At the DFT (PBEsol) level, the bismuth-I (0001) surface (slab thickness = 7.8 Å) shows a workfunction of 4.2 eV. Experiment gives Bi (R-3m) a work function of 4.4 eV (average over several experimental determinations).
According to DFT (PBE), a neutral Si-site vacancy (V_{Si}) (next to 3 Mo, 5 Si and 2 W) in orthorhombic MoW2Si6 in Fmmm (27-atom host supercell) has an avg. 1NN radial relaxation around the defect (+ outward, − inward) of -0.002 Å and a maximum displacement of a host atom from its unrelaxed position of 0.125 Å.
According to DFT (PBE), the trigonal SnSi5 (11-20) surface in P3m1 (hydrogen-terminated film, 6.0 Å thick) has an ionization potential (IP) of 4.9 eV.
At the DFT (r2SCAN) level, β-AuTi3 shows a density of states within about 0.4 eV of the Fermi energy of 1.000 states/eV per atom.
According to rev-vdW-DF2, a sheet of CdI2-type GeI2 in P-3m1 (3 layers) has a CBM depth below vacuum of 4.0 eV.
According to DFT (PBEsol), CaCu5-type Co5Y (remark: doubtful) has a density of states within about 0.4 eV of the Fermi energy of 1.373 states/eV per atom.
According to DFT (r2SCAN), As substituting for Si (As_{Si}) in cubic strontium disilicide in P4332 (on 1 of 16 sublattice sites) has a substitution energy of -0.2 eV.
At the DFT (PBEsol) level, L12 FePd3 shows a lattice constant a of 3.832 Å, a ρ of 11.07 g/cm³, a ⟨d_NN⟩ of 2.710 Å and a shortest interatomic distance of 2.710 Å. Experiment gives it a = 3.852 Å (AuCu3 type, 296 K, ordered, about 12% Pd on Fe sites, neutron powder diffraction).
According to DFT (PBE), Cs2Al2SO3 in R-3m has a reciprocal of the direction-averaged inverse hole effective mass of 1.881 m_0, a Hill-averaged shear modulus G_H of 34.56 GPa, a VRH Young's modulus of 88.00 GPa, a highest Γ-point phonon frequency of the simulation cell of 884.3 cm-1, a ν_H of 0.273 and a longitudinal sound velocity v_l (polycrystalline) of 5.287 km/s.
According to DFT-LDA, F substituting for N (F_{N}) (next to 6 Zr) in trigonal Zr2HfN3 in P-3m1 (doped with 16.7% fluorine) has a density of states within about 0.4 eV of the Fermi energy of 0.389 states/eV per atom.
According to PET-MAD-S 1.6 (machine-learned potential), Zn substituting for Cu (Zn_{Cu}) (7-fold site) in monoclinic Cu3Se2 in Cm (on 1 of 18 sublattice sites) has a substitution energy of -0.7 eV.
At the r²SCAN+SOC level, As substituting for Se (As_{Se}) in hexagonal MoNbS2Se2 in P-6m2 (on 1 of 8 sublattice sites) shows a density of states within about 0.4 eV of the Fermi energy of 0.397 states/eV per atom.